Simulation summary

r²SCAN predicts that Sr2(Cl2)(SeO4)2 (space group C2/m) has a mean Bader charge (Sr) of 1.72 e, a mean Bader charge (Se) of 3.01 e, a mean Bader charge (Cl) of 0.00 e and a mean Bader charge (O) of -1.18 e.
r2SCAN+rVV10 gives C₈H₇Br₂NO (space group P2₁/c) a mean Bader charge (C) of 0.17 e, a mean Bader charge (H) of 0.19 e, a mean Bader charge (O) of -1.21 e, a mean Bader charge (N) of -1.32 e and a mean Bader charge (Br) of -0.08 e.
r2SCAN+rVV10 gives MnSe₄V (space group P2/m) a mean Bader charge (Mn) of 1.12 e, a mean Bader charge (V) of 1.41 e and a mean Bader charge (Se) of -0.63 e.
r²SCAN gives AlNb₅Ta₆ (space group Immm) a mean Bader charge (Ta) of -0.09 e, a mean Bader charge (Nb) of 0.12 e and a mean Bader charge (Al) of -0.05 e.